Simulation summary

When CaMg$_3$Ti$_4$O$_{12}$ (#6) is calculated with BEEF-vdW (remark: doubtful: the cell and its end members may not have kept one structure), the energy of mixing from CaTiO3 and MgTiO3 in the Pnma structure is 12.51 meV/atom.
We ran MACE-MPA-0 (machine-learned potential) on Ca$_3$MgTi$_4$O$_{12}$ (#6) (remark: doubtful: the cell and its end members may not have kept one structure) and found that its energy of mixing from CaTiO3 and MgTiO3 in the Pnma structure is 11.61 meV/atom.
We ran r²SCAN on CaMgTi2O6 (Pmn21) (remark: doubtful: the cell and its end members may not have kept one structure) and found that its energy of mixing from CaTiO3 and MgTiO3 in the Pnma structure is 24.17 meV/atom.